First-principles data

BaTiO₃ perovskite with 1 W on Ti sites and 1 barium vacancy per 8 f.u., lowest-energy arrangement found, stress-free relaxation, SG R3m, pseudocubic axes chosen so a ≤ b ≤ c, single domain at 0 K with strain fixed by LDA (remark: the same calculation in r2SCAN+rVV10 missed its lab check; the cell is polar, so this may be a frozen ferroelectric's response) -> smallest principal component of the static permittivity tensor 67.2, intermediate principal static relative permittivity 103, largest eigenvalue of the static dielectric tensor 103